Calculated properties

compound  symmetry  system  method  remark  result
WSi2  I4/mmm  W-Si divacancy  DFT (r2SCAN)  this method missed its lab check on diffusion in compounds; uses lower magnetic states in which it wasn't relaxed; may not be converged with the cell's size  E$_f$,eff (300 °C, stoichiometric composition) 3.47 eV
surface Si vacancy on Si-terminated MoSi$_2$(101) (C11b phase)  -  unreconstructed surface, lowest-energy termination  RPBE  not checked against measurements; this ideal face wouldn't be stable in equilibrium; may not be converged with the cell's size  E$_{form}$^eff (T = 300 °C, vs. bulk crystal at exact stoichiometry) 1.52 eV